DFT results

Cd₂AsBr in R3m, No. 160 was studied in optB88-vdW (remark: doubtful: the cell is unstable against strain in DFT), where its c$_{44}$ equals 5.53 GPa, its Poisson's ratio (Hill) equals 0.445, its polycrystalline longitudinal elastic wave velocity v$_{l}$ equals 2.717 km s⁻¹, its v$_{t}$ (polycrystal) equals 0.853 km s⁻¹ and its Debye temperature Θ$_{D}$ from the average sound velocity equals 92.27 K. CsRbPdIBr₅ in Imm2 was studied in rev-vdW-DF2, where its Hill-averaged shear modulus G$_{H}$ equals 7.18 GPa, its Hill Young's modulus E$_{H}$ equals 18.52 GPa, its Poisson's ratio (Hill) equals 0.289, its polycrystalline longitudinal elastic wave velocity v$_{l}$ equals 2.289 km s⁻¹, its v$_{t}$ (polycrystal) equals 1.246 km s⁻¹ and its Debye temperature Θ$_{D}$ from the average sound velocity equals 127.8 K.